## intermetallic Zr<sub>4</sub>Ti<sub>2</sub>NbBi (Amm2)
vdW-DF results
calculated band gap: 0.00 eV